First-principles data

## BaSb3 in C2/m, (100) facet
r2SCAN+rVV10 results
work function Φ: 3.97 eV

## Ba3Si2O7 in P21/c
DFT (r2SCAN) results
static ε_r: 9.4